Simulation summary

When the (0001) facet of corundum-type Ga$_{2}$O$_{3}$ (slab thickness = 9.1 Å) is calculated with PBE+D3(BJ), the electron affinity is 4.23 eV. As measured, Ga2O3 (C2/m) has an electron affinity of 4 eV (approximate).